- YPt2Ag (I4/mmm): DFT-r2SCAN unscreened plasma energy of free electrons 4.95 eV, lowest plasmon 12.19 eV, interband onset 0.47 eV, sunlight absorbed by an opaque piece 44 %, daylight through a 10 nm film 18 %, width of hyperbolic range 0.00 eV
- Ca4Sb2N (I4/mmm, No. 139): r2SCAN+rVV10 unscreened plasma energy of free electrons 2.49 eV, least unscreened plasma energy over polarisations 2.09 eV, lowest plasmon 1.53 eV, width of clear window above plasmon 1.06 eV, sunlight absorbed by an opaque piece 68 %, daylight through a 10 nm film 91 %
- Sc2ZrZn3 (P4/mmm): DFT-r2SCAN unscreened plasma energy of free electrons 3.39 eV, least unscreened plasma energy over polarisations 2.92 eV, lowest plasmon 13.99 eV, sunlight absorbed by an opaque piece 48 %, daylight through a 10 nm film 24 %, width of hyperbolic range 0.00 eV
- HfPd7P2 (I4/mmm, No. 139): DFT-r2SCAN unscreened plasma energy of free electrons 3.89 eV, least unscreened plasma energy over polarisations 2.96 eV, sunlight absorbed by an opaque piece 46 %, daylight through a 10 nm film 19 %, width of hyperbolic range 0.00 eV, mean interband ε2 from 800 to 2500 nm 18
- Sc2MgSiC (P4/mmm): DFT-r2SCAN unscreened plasma energy of free electrons 2.00 eV, least unscreened plasma energy over polarisations 1.87 eV, lowest plasmon 12.69 eV, sunlight absorbed by an opaque piece 53 %, daylight through a 10 nm film 23 %, width of hyperbolic range 0.00 eV
- Ni4PtCu (Cmmm, No. 65): DFT-r2SCAN unscreened plasma energy of free electrons 5.56 eV, least unscreened plasma energy over polarisations 5.37 eV, plasmonic quality −ε1/ε2 at 633 nm 0.81, sunlight absorbed by an opaque piece 28 %, daylight through a 10 nm film 24 %, width of hyperbolic range 0.00 eV
- Sc3Zr2Ag (P4/mmm): DFT-r2SCAN unscreened plasma energy of free electrons 3.36 eV, least unscreened plasma energy over polarisations 2.75 eV, lowest plasmon 13.75 eV, plasmonic quality −ε1/ε2 at 633 nm 0.23, sunlight absorbed by an opaque piece 39 %, daylight through a 10 nm film 27 %
- SrRuAs2 (P4/nmm, No. 129): DFT-r2SCAN unscreened plasma energy of free electrons 5.43 eV, least unscreened plasma energy over polarisations 0.48 eV, lowest plasmon 4.10 eV, width of clear window above plasmon 0.00 eV, sunlight absorbed by an opaque piece 45 %, daylight through a 10 nm film 33 %
- ScMg3Au12 (P4/mmm): DFT-r2SCAN unscreened plasma energy of free electrons 6.14 eV, least unscreened plasma energy over polarisations 4.92 eV, plasmonic quality −ε1/ε2 at 633 nm 1.4, sunlight absorbed by an opaque piece 25 %, daylight through a 10 nm film 40 %, width of hyperbolic range 0.00 eV
- LaRhPt2Ga4 (R-3m): DFT-r2SCAN unscreened plasma energy of free electrons 4.42 eV, least unscreened plasma energy over polarisations 2.73 eV, lowest plasmon 14.56 eV, plasmonic quality −ε1/ε2 at 633 nm 0.06, sunlight absorbed by an opaque piece 43 %, daylight through a 10 nm film 31 %
- BaLaCl4 (C2/c): r2SCAN+rVV10 unscreened plasma energy of free electrons 1.75 eV, least unscreened plasma energy over polarisations 0.10 eV, lowest plasmon 1.26 eV, interband onset 0.36 eV, width of clear window above plasmon 0.31 eV, sunlight absorbed by an opaque piece 81 %
- LaYAuSi3 (Fmmm, No. 69): DFT-r2SCAN unscreened plasma energy of free electrons 2.58 eV, least unscreened plasma energy over polarisations 2.32 eV, lowest plasmon 14.70 eV, sunlight absorbed by an opaque piece 49 %, daylight through a 10 nm film 23 %, width of hyperbolic range 0.00 eV